Calculations on gaseous Zn(iPrCp)2 with PBE0-D3(BJ) yield a shortest Zn-C bond length (center to ligand) of 1.980 Å, a d_max(Zn-C), center to ligand of 3.354 Å, an IAO atomic charge at the Zn centre of 1.46 e and a Q_Bader of the central Zn of 0.96 e.
Calculations on gaseous ZnCpMe⁺ (doublet, rearranged, cation of: (cyclopentadienyl)(methyl)zinc) with ωB97X-D3(BJ) yield a minimum internuclear distance r_min(Zn–C) of 1.921 Å.
Calculations on gaseous ZnMe(dmp)⁺ (doublet, cation of: (3-dimethylaminopropyl)(methyl)zinc) with ωB97X-D3(BJ) yield a shortest center-to-ligand Zn-C distance of 1.930 Å, a longest Zn–C distance from the central atom to a ligand of 2.390 Å, a r(Zn-N) of 2.013 Å, a C-Zn-C bond angle of 114 deg, a smallest ∠(C–Zn–N) of 85 deg and a ∠(C–Zn–N)_max of 161 deg.
Calculations on gaseous [ZnMe(vinyl)]2 with PBE0-D3(BJ) yield a shortest Zn-C bond length (center to ligand) of 1.929 Å, a d_max(Zn-C), center to ligand of 1.947 Å, an IAO atomic charge at the Zn centre of 1.22 e, a Q_Bader of the central Zn of 0.86 e and a M–M distance, where M is the central atom of 3.136 Å.
Calculations on gaseous ZnEt2(SMe2)⁻ (doublet, in loosely held pieces, anion of: (dimethyl sulfide)diethylzinc) with ωB97X-D3(BJ) (remark: more diffuse functions might bind the anion more; the ion is at best metastable) yield a minimum internuclear distance r_min(Zn–C) of 2.024 Å and a r(Zn-S) of 4.682 Å.
With ωB97X-D3(BJ), we obtain for gaseous ZnMe(dmp) (name: (3-dimethylaminopropyl)(methyl)zinc) a shortest center-to-ligand Zn-C distance of 1.965 Å, a longest Zn–C distance from the central atom to a ligand of 1.984 Å, a r(Zn-N) of 2.285 Å, a C-Zn-C bond angle of 167 deg, a smallest ∠(C–Zn–N) of 86 deg and a ∠(C–Zn–N)_max of 107 deg.
Calculations on gaseous ZnMe(CH2tBu) with PBE0-D3(BJ) yield a shortest Zn-C bond length (center to ligand) of 1.928 Å, a d_max(Zn-C), center to ligand of 1.941 Å, an IAO atomic charge at the Zn centre of 1.16 e and a Q_Bader of the central Zn of 0.81 e.
Calculations on gaseous ZnEt2(OMe2)⁺ (doublet, cation of: (dimethyl ether)diethylzinc) with ωB97X-D3(BJ) yield a shortest center-to-ligand Zn-C distance of 1.979 Å, a longest Zn–C distance from the central atom to a ligand of 2.180 Å, a r(Zn-O) of 1.998 Å, a C-Zn-C bond angle of 113 deg, a smallest ∠(C–Zn–O) of 109 deg and a ∠(C–Zn–O)_max of 138 deg.
Calculations on gaseous ZnMe2(py)⁺ (doublet, cation of: dimethyl(pyridine)zinc) with ωB97X-D3(BJ) yield a shortest center-to-ligand Zn-C distance of 1.953 Å, a longest Zn–C distance from the central atom to a ligand of 2.242 Å, a r(Zn-N) of 1.986 Å, a C-Zn-C bond angle of 102 deg, a smallest ∠(C–Zn–N) of 108 deg and a ∠(C–Zn–N)_max of 150 deg.
Calculations on gaseous ZnEt2(OMe2)⁻ (doublet, in loosely held pieces, anion of: (dimethyl ether)diethylzinc) with ωB97X-D3(BJ) (remark: more diffuse functions might bind the anion more; the ion is at best metastable) yield a minimum internuclear distance r_min(Zn–C) of 2.029 Å and a r(Zn-O) of 4.451 Å.